Calculations on a freestanding ZrO2 membrane with (110) faces and 12 cation layers, derived from the polar oIII polymorph (Pca2_1) (polar along c, both faces bare) with one-shot HSE06 on r²SCAN+rVV10 orbitals and geometries (remark: not checked against measurements; the k-mesh can miss a band edge) yield an electron affinity (from the bulk band edge, mean of both faces) of 1.25 eV.
With r²SCAN+rVV10, we obtain for free-standing α-Al2O3 in the corundum structure (R-3c, (10-10) slab, thickness = 8 cation layers) (bare slab, Miller indices for a 4.8 × 4.8 × 13.0 Å cell) (remark: not checked against measurements; the k-mesh can miss a band edge) an electron affinity (from the bulk band edge, mean of both faces) of 0.75 eV.
With r²SCAN+rVV10, we obtain for a freestanding HfO2 membrane with (010) faces and 6 cation layers, derived from the polar oIII polymorph (Pca2_1) (top and bottom surfaces each with 2 adsorbed NH3 per 26 Å² cell, polar direction c) (remark: not checked against measurements; sensitive to the arrangement of H; the k-mesh can miss a band edge) an electron affinity (from the bulk band edge, mean of both faces) of 0.29 eV.
Calculations on a free-standing (100) film of 7 cation layers cut from polar orthorhombic (Pca21) Hf0.5Zr0.5O2 (polar axis c, Hf and Zr in alternate planes, bare) with one-shot HSE06 on r²SCAN+rVV10 orbitals and geometries (remark: not checked against measurements; the k-mesh can miss a band edge) yield an electron affinity (from the bulk band edge, polarization's positive face) of 2.82 eV and an electron affinity (from the bulk band edge, polarization's negative face) of 3.07 eV.
Calculations on a freestanding anatase-phase (I41/amd) TiO2 nanosheet with (112) faces and 6 cation layers (2 H2O(ads) per side per cell, cell area 29 Å²) with one-shot HSE06 on r²SCAN+rVV10 orbitals and geometries (remark: not checked against measurements; sensitive to the arrangement of H; one-shot gaps come out too wide in this compound; the k-mesh can miss a band edge) yield an electron affinity (mean of both faces) of 3.08 eV and a computed band gap (counting any surface states) of 4.23 eV.
Calculations on a free-standing (110) film of 9 cation layers cut from rock salt (Fm-3m) ZnO (bare) with one-shot HSE06 on r²SCAN+rVV10 orbitals and geometries (remark: not checked against measurements; the k-mesh can miss a band edge) yield an electron affinity (from the bulk band edge, mean of both faces) of 3.82 eV.